Computed values

1. CNNaO (No. 160): r2SCAN calculated largest eigenvalue gap in the neighborhood of the Fermi level 5.058 eV, calculated HOMO-LUMO gap 5.058 eV
2. MgZnO2 (R3m), (11-20) surface, 6.5 Å film: PBE ionization energy 5.58 eV